compound; case; theory; remark; result
free-standing (001) slab of tetragonal (P42/nmc) Hf0.5Zr0.5O2 with 6 cation layers; orientation given for a 3.6 Å × 3.6 Å × 5.2 Å cell, alternating hafnium and zirconium planes, 2×1 lateral cell, bare surfaces; r2SCAN+rVV10; "not checked against measurements; it may have no barrier to the lower form; only metastable"; "mean cation Bader charge in cation layer 1 (counted from the surface, mean of both faces) 2.60 e; mean cation Bader charge in cation layer 2 (counted from the surface, mean of both faces) 2.66 e; mean cation Bader charge in cation layer 3 (counted from the surface, mean of both faces) 2.67 e"
isolated slab with 8 metal-atom layers built from bulk ferroelectric Pca21 ZrO2 in the (110) orientation; P ∥ c, 5 H2O(ads) per face, 37 Å² cell; r2SCAN+rVV10; not checked against measurements; "mean cation Bader charge in cation layer 1 (counted from the surface, mean of both faces) 2.71 e; mean cation Bader charge in cation layer 2 (counted from the surface, mean of both faces) 2.68 e; mean cation Bader charge in cation layer 3 (counted from the surface, mean of both faces) 2.68 e; mean cation Bader charge in cation layer 4 (counted from the surface, mean of both faces) 2.68 e"
m-HfO2 (-101) slab in vacuum (P21/c, 6 cation layers); clean slab; r2SCAN+rVV10; not checked against measurements; "mean cation Bader charge in cation layer 1 (counted from the surface, mean of both faces) 2.57 e; mean cation Bader charge in cation layer 2 (counted from the surface, mean of both faces) 2.63 e; mean cation Bader charge in cation layer 3 (counted from the surface, mean of both faces) 2.66 e"
unsupported slab model of β-Ga2O3(-201) built from 6 cation layers of the C2/m crystal; indexed to lattice parameters 12.2, 3.0 and 5.8 Å, clean slab with relaxed in-plane lattice vectors, areas of the bulk-truncated slab; r2SCAN+rVV10; not checked against measurements; "mean cation Bader charge in cation layer 1 (counted from the surface, mean of both faces) 1.93 e; mean cation Bader charge in cation layer 2 (counted from the surface, mean of both faces) 1.93 e; mean cation Bader charge in cation layer 3 (counted from the surface, mean of both faces) 1.95 e"
free-standing rs-GaN(100) (bulk space group Fm-3m, thickness of 6 cation layers); clean slab; r2SCAN+rVV10; not checked against measurements; "mean cation Bader charge in cation layer 1 (counted from the surface, mean of both faces) 1.67 e; mean cation Bader charge in cation layer 2 (counted from the surface, mean of both faces) 1.71 e; mean cation Bader charge in cation layer 3 (counted from the surface, mean of both faces) 1.74 e"
free-standing rs-MgO(110) (bulk space group Fm-3m, thickness of 10 cation layers); double-sided adsorption, 7 H2O per side per (2×2) cell of 50 Å²; r2SCAN+rVV10; not checked against measurements; "mean cation Bader charge in cation layer 1 (counted from the surface, mean of both faces) 1.68 e; mean cation Bader charge in cation layer 2 (counted from the surface, mean of both faces) 1.67 e; mean cation Bader charge in cation layer 3 (counted from the surface, mean of both faces) 1.67 e; mean cation Bader charge in cation layer 4 (counted from the surface, mean of both faces) 1.67 e; mean cation Bader charge in cation layer 5 (counted from the surface, mean of both faces) 1.67 e"